ordered Cd₀.₇₅Hg₀.₂₅Se (Pmm2, #25) | DFT-r2SCAN | electron effective mass 0.06 electron masses